DFT results

## single adsorbed ruthenium atom on (0001)-oriented titanium strained 3% in biaxial tension
DFT (PBEsol) results
shortest interatomic distance to Ti at the equilibrium adsorption site (lowest in energy): 2.32 Å
zad − z_top(clean) at the lowest-energy site: 1.53 Å
Hirshfeld spin moment (absolute value) of the adsorbed atom at its global-minimum adsorption site: 0.01 μB